Computed values

Compound, Space group, System, experimental value, Functional, Remark, Valence band maximum below the vacuum level [eV]
Sc2Sb2S3Te3, Cm, "sheet, 1 layer", -, PBE+D3(BJ), -, 5.1
antifluorite Rb2Se, Fm-3m, "(111) surface, 9.2 Å film", -, GGA-PBEsol, -, 3.1
O3PdSr2 (100) surface, Immm, 3.6 Å thick, -, r²SCAN, -, 1.7
GeO4Zr (010) surface, Cmmm, 10.0 Å thick, -, GGA-PBEsol, -, 7.0
O6PbSb2 (11-20) surface, P-31m, 5.4 Å thick, -, GGA-PBE, -, 6.9
ZrSSe, P-3m1, "sheet, 4 layers", -, LDA, -, 5.9
Hf3S5Se, P31m, "isolated sheet, layer count 1", -, HSE06, -, 6.7
HfO4Si (10-10) surface, P63mc, 5.1 Å thick, -, revTPSS, -, 7.7
BN, P-6m2, "sheet, 4 layers", -, GGA-PBE, doubtful, 5.8
zinc-blende GaAs, F-43m, "(110) surface, 6.0 Å film", "ionisation energy 5.56 eV (single crystal, (110) face, cleaved surface, photoelectric yield)", PW91, -, 4.9
AsCd2Cl (11-20) surface, R3m, 6.6 Å thick, -, PBE+D3(BJ), -, 5.3
BrCdCl5Ge, -, isolated sheet, -, HSEsol, doubtful, 8.4
hexagonal La2O3 (0001) surface, -, 12.1 Å thick, -, GGA-PBEsol, -, 5.5
cubic GeTe (100) surface, -, 6.0 Å thick, -, rVV10, "doubtful: the cells may differ in a second way, such as a distortion that only some of them made, so their differences needn't come from the stated change", 4.1
CdPbTe2, R3m, "isolated sheet, 2-layer slab", -, HSE06@PBE, "doubtful: the k-mesh, or the interpolation on it, may be too coarse", 5.7
anatase-type O2Zr (110) surface, I41/amd, 7.1 Å thick, -, GGA-PBEsol, -, 5.9
BaCdFP (100) surface, P4/nmm, 8.6 Å thick, -, GGA-PBEsol, -, 3.7
GeSb2Te4, R3m, "isolated sheet, layer count 1", -, LDA, doubtful, 5.3
AlAs3Ga2 (100) surface, Imm2, 10.2 Å thick, -, HSE06@PBE, -, 5.4
t-HfO2 (100) surface, -, 5.4 Å thick, -, WC, -, 4.6
K2Be2AsP, P-6m2, "(11-20) surface, 3.8 Å film", -, HSE06@PBE, -, 3.9
ordered In0.5Ga0.5S, P3m1, "isolated sheet, 3-layer slab", -, LDA, doubtful, 5.8
Pb2SSe, P4/mmm, "(110) surface, 6.0 Å film", -, GGA-PBE, -, 4.3
LaO3Y (11-20) surface, P-3m1, 3.8 Å thick, -, GGA-PBE, -, 4.1
wurtzite MgTe (10-10) surface, -, 4.0 Å thick, -, PW91, -, 5.9
AlGaNP (11-20) surface, P3m1, 5.2 Å thick, -, WC, -, 5.4
ordered Sn0.2Ge0.8S0.2Te0.8 (11-20) surface, R3m, 8.4 Å thick, -, WC, -, 4.8
wurtzite InN (11-20) surface, P63mc, 5.4 Å thick, -, PBE+D3, -, 5.2
6H-SZn (10-10) surface, -, 4.4 Å thick, SZn (phase not stated): ionisation energy 7.5 eV, GGA-PBE, -, 5.0
As2In5NP2 (11-20) surface, R3m, 8.3 Å thick, -, GGA-PBE, -, 5.1
GaN3Sc2 (10-10) surface, P-3m1, 5.5 Å thick, -, LDA, -, 5.7
Ag2AsKO4 (100) surface, I-42m, 5.9 Å thick, -, revPBE+D3(BJ), -, 5.2